First-principles data

formula  space group  case  method  remark  result
FeCl2  -  sheet  LDA  -  magnetic moment per atom 1.33 μ_B/atom
Sn2Ge2Se3Te  Pm  -  GLLB-SC  -  directionally averaged hole effective mass (harmonic mean) 0.322 m0
ZrHf4N5  Immm  -  PET-OMAD-S (machine-learned potential)  without LO-TO splitting  ω_max(Γ) 568 cm⁻¹
AlBP2  P3m1  ε_biax = -1% in the (0001) plane  GGA-PBEsol  doubtful: the gap is so narrow that the bands may be inverted  me* 0.41 m0